Within r²SCAN, In<sub>Si</sub> in ordered Ge<sub>0.75</sub>Si<sub>0.25</sub>O<sub>2</sub> (space group P2/m) (1 out of 4) (remark: doubtful: it includes the strain energy of another functional's geometry) is found to have a ΔE<sub>sub</sub> of 5.62 eV.
Ge substituting for Al (site 1 of 4) in Al4BAs4Sb (space group P1) (1 in 12) was studied in PET-OMAD-S (machine-learned potential), where its ΔE<sub>sub</sub> equals 0.71 eV.
Within r²SCAN, Ga<sub>Hg</sub> in wurtzite mercuric sulfide (space group P6<sub>3</sub>mc) (1 out of 18) (remark: doubtful: it includes the strain energy of another functional's geometry) is found to have a ΔE<sub>sub</sub> of -0.92 eV.
Nb<sub>Mo</sub> in ordered W<sub>0.5</sub>Mo<sub>0.5</sub>Se<sub>2</sub> (space group P-6m2) (1 out of 4) was studied in PET-OMat-S+D3(BJ) (machine-learned potential), where its ΔE<sub>sub</sub> equals -0.56 eV.
Se<sub>P</sub> in zinc blende aluminium phosphide (space group F-43m) (1 out of 27) was studied in PET-MAD-S 1.6+D3(BJ) (machine-learned potential), where its ΔE<sub>sub</sub> equals -0.40 eV.
Within MACE-MPA-0 (machine-learned potential), B<sub>Si</sub> (site 1 of 2) in HfSnSi<sub>2</sub>O<sub>8</sub> (space group I-4m2) (1 out of 6) is found to have a ΔE<sub>sub</sub> of 2.98 eV.
Within GGA-PBEsol, Zn substituting for Al (site 1 of 3) in LiCu3Al4O8 (space group C2) (1 in 8) is found to have a ΔE<sub>sub</sub> of 4.05 eV.
H<sub>O</sub> (next to 1 Ge and 2 Sn) in ordered Sn<sub>0.5</sub>Ge<sub>0.5</sub>O<sub>2</sub> (space group P2/c) (1 out of 16) was studied in MACE-MPA-0+D3(BJ) (machine-learned potential), where its ΔE<sub>sub</sub> equals 3.57 eV.
Within RPBE, S<sub>As</sub> (site 1 of 2) in Al<sub>3</sub>P<sub>2</sub>As (space group P1) (1 out of 4) (remark: doubtful: it includes the strain energy of another functional's geometry) is found to have a ΔE<sub>sub</sub> of 0.11 eV.
Within GGA-PBE, Se<sub>As</sub> in ordered In<sub>0.5</sub>Al<sub>0.5</sub>P<sub>0.75</sub>As<sub>0.25</sub> (space group Pm) (1 out of 4) (remark: doubtful: it includes the strain energy of another functional's geometry) is found to have a ΔE<sub>sub</sub> of 0.04 eV.
Bi<sub>Se</sub> in CdBeSeTe (space group P3m1) (1 out of 9) was studied in PBEsol+D3(BJ) (remark: doubtful: it includes the strain energy of another functional's geometry), where its ΔE<sub>sub</sub> equals 2.92 eV.
Cd<sub>In</sub> (next to 3 As and 1 P) in ordered In<sub>0.5</sub>Ga<sub>0.5</sub>P<sub>0.5</sub>As<sub>0.5</sub> (space group P3m1) (1 out of 8) was studied in PET-OMat-S (machine-learned potential), where its ΔE<sub>sub</sub> equals 0.53 eV.
Li<sub>Mg</sub> in ordered Mg<sub>0.5</sub>Zn<sub>0.5</sub>Cl<sub>2</sub> (space group P-4m2) (1 out of 4) was studied in SevenNet-0+D3(BJ) (machine-learned potential), where its ΔE<sub>sub</sub> equals 2.11 eV.
Ge<sub>Al</sub> (site 5 of 6) in Al<sub>6</sub>As<sub>4</sub>PSb (space group Cm) (1 out of 12) was studied in GGA-PBE, where its ΔE<sub>sub</sub> equals 1.41 eV.
Mo<sub>Ta</sub> in Ta<sub>2</sub>WRu (space group P4/mmm) (1 out of 16) was studied in GGA-PBEsol, where its ΔE<sub>sub</sub> equals 0.88 eV.
Hg<sub>Ga</sub> in ordered In<sub>0.75</sub>Ga<sub>0.25</sub>Se<sub>0.75</sub>S<sub>0.25</sub> (space group P3m1) (1 out of 4) was studied in PET-OMat-S (machine-learned potential) (remark: doubtful: it includes the strain energy of another functional's geometry), where its ΔE<sub>sub</sub> equals 0.94 eV.
Within SevenNet-0 (machine-learned potential), In<sub>Mg</sub> in ordered Mg<sub>2</sub>Si<sub>0.25</sub>Ge<sub>0.75</sub> (space group Pm-3m) (1 out of 16) is found to have a ΔE<sub>sub</sub> of 0.58 eV.
Bi<sub>Se</sub> in CrNiSe<sub>2</sub> (space group P-3m1) (1 out of 18) was studied in PET-OMat-S (machine-learned potential), where its ΔE<sub>sub</sub> equals 1.57 eV.
Te<sub>S</sub> in ordered Bi<sub>2</sub>Se<sub>0.5</sub>S<sub>0.5</sub> (space group P-3m1) (1 out of 6) was studied in PET-OMAD-S (machine-learned potential) (remark: doubtful: it includes the strain energy of another functional's geometry), where its ΔE<sub>sub</sub> equals 0.23 eV.
Br<sub>S</sub> (site 2 of 4) in GeSb<sub>2</sub>S<sub>4</sub> (space group R3m) (1 out of 16) was studied in LDA, where its ΔE<sub>sub</sub> equals 0.10 eV.
Substitutional vanadium on the Ge site in ordered Si<sub>0.5</sub>Ge<sub>0.5</sub>O<sub>2</sub> (space group Pnc2) (1 out of 4) was studied in GGA-PBE (remark: doubtful), where its ΔE<sub>sub</sub> equals -2.01 eV.
N<sub>O</sub> (site 1 of 2) in ScAl<sub>3</sub>O<sub>6</sub> (space group R3) (1 out of 24) was studied in r2SCAN+rVV10 (remark: doubtful: it includes the strain energy of another functional's geometry), where its ΔE<sub>sub</sub> equals 5.40 eV.
Within PBE+D3(BJ), N<sub>S</sub> (next to 3 W) in NbWS<sub>4</sub> (space group P-6m2) (1 out of 16) is found to have a ΔE<sub>sub</sub> of 1.90 eV.
Within PET-OMat-S (machine-learned potential), P substituting for C (site 6 of 6) in ZrSiC2 (space group P3m1) (1 in 18) is found to have a ΔE<sub>sub</sub> of -1.59 eV.